First-principles data

Formula, Symmetry, Theory, Remark, AuTe2I–AuP2I mixing energy (Pmma endmembers as reference) [meV per atom]
orthorhombic AuPTeI, Pmc21, DFT (PBEsol), doubtful: the cell and its end members may not have kept one structure, 24.05